We ran LDA on YIn5O9 in Cm, No. 8 (remark: doubtful: it includes the strain energy of another functional's geometry) and found that its formation enthalpy is -2.21 eV per atom. We ran MACE-MPA-0+D3(BJ) (machine-learned potential) on Li2TeI3Br3 in Cm and found that its formation enthalpy is -1.08 eV per atom. When NiP2 (nickel diphosphide) in P2_1/c, No. 14 is calculated with PET-OMAD-S (machine-learned potential), the Θ_D (elastic) is 520.8 K. We ran PBEsol on Ti3ZrRu4 in Pmmm (on the lattice of Ti3NbRu4) and found that its λ is 0.157 and its average distance an electron travels between collisions at 300 K is 29.59 nm. When Ag2ZnSiSe4 in I-42m, No. 121 (lattice parameters set to Ag2ZnSiS4 values) is calculated with HSE06, the theoretical E_gap is 1.95 eV. When NbRuNiAl in I-4m2, No. 119 is calculated with SevenNet-l3i5 (machine-learned potential) (remark: without LO-TO splitting), the ω_max(Γ) is 304 1/cm. When ordered Ge0.5Si0.5O2 in Cmmm, No. 65 is calculated with PBEsol, the min. optical phonon freq. at Γ (imag. as negative) is 181.5 1/cm, the average lattice thermal conductivity at 300 K is 48.96 W/mK and the average κ_L at 300 K (isotopically pure) is 51.30 W/mK. We ran r2SCAN on Mg2CdZn2Se5 in I-4m2 and found that its directionally averaged hole effective mass (harmonic mean) is 0.413 m_0. We ran HSE06 on ZrAgAl in P-6m2, No. 187 (ε = +1.5% along [0001], all other strain components zero) and found that its min. optical phonon freq. at Γ (imag. as negative) is 108.0 1/cm. We ran PBEsol on TiCdGa2 in P4/mmm, No. 123 and found that its N(E) within ~0.2 eV of E_F is 0.366 states/eV per atom, its average Fermi velocity is 5.756 10⁵ m/s, its polycrystalline shear modulus in the Voigt-Reuss-Hill approximation is 54.83 GPa, its Hill-averaged Young's modulus is 140.1 GPa, its single-crystal elastic constant C11 is 173.8 GPa and its single-crystal elastic constant C12 is 73.82 GPa. We ran LDA on SnPb3 in Pm-3m, No. 221 and found that its N(E) within ~0.4 eV of E_F is 0.474 states/eV per atom, its polycrystalline shear modulus in the Voigt-Reuss-Hill approximation is 12.91 GPa, its Hill-averaged Young's modulus is 35.89 GPa, its Poisson's ratio from the Hill-averaged bulk and shear moduli is 0.390 and its polycrystalline longitudinal sound velocity is 2.564 km/s. We ran optB88-vdW on InRhTe2 in R-3m, No. 166 and found that its N(E) within ~0.2 eV of E_F is 0.605 states/eV per atom and its average Fermi velocity is 4.407 10⁵ m/s. We ran PBEsol on Nb4TaMo3 in P4/mmm and found that its min. optical phonon freq. at Γ (imag. as negative) is 51.26 1/cm, its phonon-induced electrical resistivity parallel to the basal plane at 300 K is 6.666 μΩ·cm, its phonon-limited resistivity along the c axis at 300 K is 9.399 μΩ·cm, its λ is 0.362 and its average distance an electron travels between collisions at 300 K is 9.876 nm. We ran HSE06+D3(BJ) on VZrPtS6 in P3m1 and found that its theoretical E_gap is 0.00 eV. We ran BEEF-vdW on ordered PdIn0.5Al0.5 in Fm-3m, No. 225 and found that its theoretical E_gap is 0.00 eV. When ordered FeAl1.5Ga0.5 in C2, No. 5 (-1% biaxial strain parallel to (001)) is calculated with PBEsol+SOC (remark: doubtful: the gap is so narrow that the bands may be crossed or inverted), the theoretical smallest valence-to-conduction band gap at the same k-point is 0.655 eV. When NaAg3HfS4 in P-43m, No. 215 is calculated with HSE06, the theoretical E_gap is 2.40 eV. When Ti4Si3Pt in Cmmm (on the lattice of Ti4Si3Ge) is calculated with HSE06, the N(E) within ~0.2 eV of E_F is 0.612 states/eV per atom. We ran PBEsol on CdGa2GeAs4 in I-42m, No. 121 and found that its B_0 is 64 GPa. We ran PET-OMat-S (machine-learned potential) on hcp gold (remark: without LO-TO splitting) and found that its ω_max(Γ) is 135 1/cm. We ran HSE06 on PtRhCu6 in P4/mmm and found that its cell volume per atom is 12.6 Å³/atom. We ran r2SCAN on MnGaGe in P4/nmm, No. 129 (under biaxial strain of -3.6% in the (100) plane, other dimensions fixed) and found that its mean nearest-neighbour distance is 2.442 Å, its smallest first-neighbour distance of gallium is 2.407 Å and its distance from Ga to its farthest first-shell neighbor is 2.789 Å. We ran PET-MAD-S 1.6 (machine-learned potential) on Hg2ZnSeTe2 in I-4m2, No. 119 and found that its min. optical phonon freq. at Γ (imag. as negative) is 26.13 1/cm. When ScAu4 in I4/m, No. 87 is calculated with LDA, the N(E) within ~0.2 eV of E_F is 0.287 states/eV per atom.